First-principles data

HSE06 run on N₄Ta₃V (P6̄m2, #187), neutral interstitial O, 32-atom cell, from the pure elements (remark: doubtful: it includes the strain energy of another functional's geometry) finished: defect formation enthalpy ΔHf = 5.08 eV